Calculated properties

Crystal, Space group, Method, Result
HfSi2GeO8, Cmm2, LMBJ, calculated Eg 4.7 eV
monoclinic Sn2Si5Ge, Pm, hybrid DFT (HSE06), direction-averaged hole mass mh (harmonic mean) 0.182 m_0; Voigt–Reuss–Hill shear modulus 52.31 GPa; isotropic Young's modulus in the Voigt–Reuss–Hill (VRH) scheme 127.8 GPa; highest phonon frequency at q = 0 for the cell used in the calculation 481.9 cm⁻¹; excess enthalpy over a mechanical mixture of Pmn21 SnGe3 and Pmn21 SnSi3 5.532 meV/atom; VRH Poisson's ratio 0.222